DFT results

Task: estimate the r2SCAN result for ZrMoS4 [P-6m2, hexagonal].
Answer: electronic density of states near the Fermi level (within about 0.4 eV) 0.154 states/eV per atom

Q: What does PBEsol give for Ga substituting for Si in orthorhombic PtSi [Pnma] (25% Ga)?
A: The electronic density of states near the Fermi level (within about 0.4 eV) is 0.214 states/eV per atom.

Q: What does PBE give for the V_{Ge}^0 defect (site 2 of 4) in ordered Si0.5Ge0.5 [P3m1, trigonal] (32-atom cell, Ge-rich) (remark: doubtful: it includes the strain energy of another functional's geometry)?
A: The energy of formation is 2.9 eV.

Task: estimate the PBE+SOC result for the Ge_{As} defect (10-fold site) in CoAgAs4 [R-3m, rhombohedral] (6.25% Ge).
Answer: electronic density of states near the Fermi level (within about 0.4 eV) 0.476 states/eV per atom